Calculated properties

N on O's site next to Sr on Hf's site in HfZrO4 (Pc) (polar orthorhombic phase, Hf and Zr in alternate (001) planes, charge +1, on the O site with 2 Hf at 2.04 to 2.13 Å and 1 Zr at 2.17 Å, atom: Sr with 7 O at 2.27 to 2.81 Å and 1 N at 2.41 Å, part of the defect) was studied in DFT (r2SCAN), where its Bader charge of Sr (ground state) equals 1.59 e.